Task: estimate the one-shot HSE06 on r²SCAN+rVV10 orbitals and geometries result for a free-standing (111) slab of monoclinic (P21/c) Hf0.5Zr0.5O2 with 5 cation layers (ordering: alternating Hf/Zr planes, biaxial strain: -1.5%, adsorbates: none) (remark: this method missed its lab check; the k-mesh can miss a band edge).
Answer: ionization energy from the bulk VBM at the surface with the higher vacuum level 8.20 eV and bulk-referenced ionization potential on the side with the lower vacuum level 8.17 eV

Q: What does r²SCAN+rVV10 give for a free-standing (110) slab of monoclinic (P21/c) HfO2 with 8 cation layers (biaxial strain ε = +1.5%, bare surfaces) (remark: not checked against measurements; the k-mesh can miss a band edge)?
A: The E_vac − E_VBM averaged over both surfaces is 6.15 eV, the electron affinity χ (two-surface average) is 1.84 eV and the calculated band gap (counting any surface states) is 4.31 eV.

Task: estimate the one-shot HSE06 on r²SCAN+rVV10 orbitals and geometries result for a free-standing (-101) slab of monoclinic (P21/c) ZrO2 with 8 cation layers (bare slab, in-plane cell relaxed, areas from the unrelaxed cell) (remark: this method missed its lab check; the k-mesh can miss a band edge).
Answer: ionization energy from the bulk VBM averaged over both surfaces 7.55 eV